Calculated properties

(100)-oriented monoclinic AgPd6Fe2 surface (space group No. 12), t_film = 8.1 Å by PBEsol → magnetic moment per atom 0.88 μB per atom
Ga3Al3P5As (space group P2), Ge substituting for Al (next to 1 As and 3 P), 1 in 6 by LDA (remark: doubtful: it includes the strain energy of another functional's geometry) → substitution energy 1.88 eV
orthorhombic GaIn3N2As2 (space group No. 38), neutral antisite nitrogen on the arsenic sublattice (NAs), 32-atom supercell, referenced to the pure elements by HSE06 (remark: doubtful: it includes the strain energy of another functional's geometry) → E_f 0.71 eV
(0001)-oriented hexagonal AlPdMg2 surface (space group No. 194), t_film = 4.3 Å by r²SCAN → surface energy γ 0.87 J/m2
rhombohedral Pb7S6Se (space group No. 148), neutral antisite sulfur on the lead sublattice (SPb) (next to 5 S and 1 Se), 28-atom simulation cell by r²SCAN0 → computed max. energy gap near E_F 1.798 eV, computed E_gap (HOMO-LUMO) 1.798 eV
(10-10)-oriented trigonal Zn2AuY3 surface (space group No. 164), t_film = 13.0 Å by HSE12 → density of electronic states g(E) within roughly 0.2 eV on either side of the Fermi level 0.645 states/eV per atom
(11-20)-oriented rhombohedral AlCdSbSe surface (space group No. 160), t_film = 19.5 Å by HSE06 → mean nearest-neighbor separation 2.539 Å, slab thickness between the outermost nuclei 18.04 Å, shortest interatomic contact 2.357 Å
monoclinic Sn6InCu3Au2 (space group No. 8), neutral vacancy on the tin sublattice (VSn) (next to 4 Au and 2 Cu), 36-atom simulation cell by BEEF-vdW → density of electronic states g(E) within roughly 0.4 eV on either side of the Fermi level 0.372 states/eV per atom